crystal	symmetry	functional	band gap of the bands used, in HSE06 with spin-orbit coupling [eV]
Hg3SeF4	Cc	r2SCAN's bands fitted to HSE06's (with spin-orbit coupling)	2.56
InAl7As8	F-43m	r2SCAN's bands fitted to HSE06's (with spin-orbit coupling)	1.96
Cu2InGaS4	I-42m	r2SCAN's bands fitted to HSE06's (with spin-orbit coupling)	1.42
B3 AlSb	-	r2SCAN's bands fitted to HSE06's (with spin-orbit coupling)	1.54